When an excess oxygen atom in a-W₅₀Si₂₀N₃₀ (in one cell, at the highest saddle of the easiest endless path, with nearby atoms Si 1.69, Si 1.99, W 2.04, W 2.46 Å away, without zero-point energy) is calculated with RPBE on rescaled r²SCAN geometries (remark: not checked against measurements; for H in metallic glasses such barriers are mostly above the measured ones; a learned potential made the glass), the per-atom activation energy of the permeation coefficient with spin-triplet O₂ gas as the reference is 0.08 eV and the activation energy for diffusion is 2.38 eV.